Simulation summary

At the r²SCAN shifted to the HSE06 gap level, Al1 F6 Li2 Na1 (R3, rhombohedral) shows a refractive index at long wavelengths of 1.36, an electronic permittivity of 1.84, a refractive index at 589 nm of 1.36, a birefringence at long wavelengths of 0.001, a birefringence at 589 nm of 0.001 and a Abbe number of 140.
At the r²SCAN level, Hf2 Ir3 Rh3 (Pmmm, orthorhombic) shows a unscreened plasma energy of free electrons of 5.81 eV, a least unscreened plasma energy over polarisations of 5.64 eV, a plasmonic quality −ε1/ε2 at 633 nm of 0.16, a sunlight absorbed by an opaque piece of 38 %, a daylight through a 10 nm film of 26 % and a width of hyperbolic range of 0.00 eV.
At the r²SCAN level, Nb11 W1 (Immm, orthorhombic) shows a mean Bader charge (Nb) of 0.09 e and a mean Bader charge (W) of -1.04 e.
At the r²SCAN level, Sc4MgPdZn2 (R-3m) shows a reflectance (450 nm) of 47 %, a reflectance (550 nm) of 52 %, a reflectance (633 nm) of 51 % and a reflectance (650 nm) of 51 %.